Q: What does ωB97X-D3(BJ) give for the gas-phase ligand exchange Ga(CH3)3 + SiH(CH3)3 → GaH(CH3)2 + Si(CH3)4?
A: The entropy of the singlet transition state relative to the separated reactants at 298 K and 1 bar is -189.4 J/(mol K) and the zero-point energy of the singlet transition state relative to the separated reactants is 9.9 kJ/mol.

Task: estimate the ωB97X-D3(BJ) result for the gas-phase addition Nb((CH3)3CN)(N(CH3)2)3 + H2 → NbH((CH3)3CNH)(N(CH3)2)3.
Answer: entropy of the singlet transition state relative to the separated reactants at 298 K and 1 bar -108.9 J/(mol K) and zero-point energy of the singlet transition state relative to the separated reactants 8.4 kJ/mol

Task: estimate the ωB97X-D3(BJ) result for the gas-phase oxidative addition Rh(hfac)(CO) + NH3 → RhH(hfac)(NH2)(CO) (hfac: hexafluoroacetylacetonate).
Answer: entropy of the singlet transition state relative to the separated reactants at 298 K and 1 bar -163.2 J/(mol K) and zero-point energy of the singlet transition state relative to the separated reactants -0.8 kJ/mol

Q: What does ωB97X-D3(BJ) give for the vapor-phase exchange reaction of TaCl5 with SiH3N(CH3)2 yielding Ta(N(CH3)2)Cl4 and SiH3Cl?
A: The entropy of the singlet transition state relative to the separated reactants at 298 K and 1 bar is -204.0 J/(mol K) and the zero-point energy of the singlet transition state relative to the separated reactants is 9.4 kJ/mol.

Task: estimate the ωB97X-D3(BJ) result for the gas-phase reaction HfCl4 + cyclo[OSiH2OSiH2OSiH2] → Hf(OSiH2OSiH2OSiH2Cl)Cl3 (second reactant: a molecular model of a siloxane ring of three Si; surface modeled: silica).
Answer: entropy of the singlet transition state relative to the separated reactants at 298 K and 1 bar -164.5 J/(mol K) and zero-point energy of the singlet transition state relative to the separated reactants 2.8 kJ/mol

Task: estimate the ωB97X-D3(BJ) result for the gas-phase ligand exchange MoBr4 + Si2H6 → MoHBr3 + SiH3SiH2Br.
Answer: S(TS) − S(separated reactants) at 298 K and 1 bar on the triplet path -152.1 J/(mol K) and zero-point vibrational energy (ZPVE) contribution to the enthalpy of activation from the isolated reactants on the triplet surface 4.9 kJ/mol

Q: What does ωB97X-D3(BJ) (ωB97X-V for some structures) give for the gas-phase reaction MoOCl4 + Si(OH)(CH3)(OSiH3)2 → Mo(OSi(CH3)(OSiH3)2)(OH)Cl4 (second reactant: a molecular model of a silanol beside a methyl; surface modeled: a low-k organosilicate)?
A: The entropy of the singlet transition state relative to the separated reactants at 298 K and 1 bar is -206.8 J/(mol K) and the zero-point energy of the singlet transition state relative to the separated reactants is -5.1 kJ/mol.

Task: estimate the ωB97X-D3(BJ) result for the gas-phase protolysis ScCp3 + HCOOH → Sc(HCOO)Cp2 + CpH.
Answer: entropy of the singlet transition state relative to the separated reactants at 298 K and 1 bar -160.0 J/(mol K) and zero-point energy of the singlet transition state relative to the separated reactants -10.9 kJ/mol

Q: What does ωB97X-D3(BJ) give for the gas-phase reaction Hf(MeCp)2(CH3)2 + cyclo[NHSiH2NHSiH2] → Hf(cyclo[NSiH2NHSiH2])(MeCp)(CH3)2 + MeCpH (second reactant: a molecular model of a silazane ring of two Si; surface modeled: silicon nitride; MeCpH: 1-methylcyclopentadiene) (remark: a structure keeps a stray imaginary mode)?
A: The entropy of the singlet transition state relative to the separated reactants at 298 K and 1 bar is -181.8 J/(mol K) and the zero-point energy of the singlet transition state relative to the separated reactants is -9.3 kJ/mol.

Q: What does ωB97X-D3(BJ) give for the gas-phase oxidative addition CuI + SiH2Cl2 → Cu(SiH2Cl)ClI?
A: The S(TS) − S(separated reactants) at 298 K and 1 bar on the triplet path is -119.8 J/(mol K) and the zero-point vibrational energy (ZPVE) contribution to the enthalpy of activation from the isolated reactants on the triplet surface is -5.4 kJ/mol.

Task: estimate the ωB97X-D3(BJ) result for the bimolecular gas-phase exchange MoO2Br2 + SiH(CH3)3 → MoH(O)2Br + SiBr(CH3)3.
Answer: entropy of the singlet transition state relative to the separated reactants at 298 K and 1 bar -172.2 J/(mol K) and zero-point energy of the singlet transition state relative to the separated reactants 3.1 kJ/mol

Q: What does ωB97X-D3(BJ) give for the gas-phase oxidative addition of HI to Rh(CH2CHCH2)(CO)2 to form RhH(CH2CHCH2)I(CO)2?
A: The entropy of the singlet transition state relative to the separated reactants at 298 K and 1 bar is -154.0 J/(mol K) and the zero-point energy of the singlet transition state relative to the separated reactants is 5.0 kJ/mol.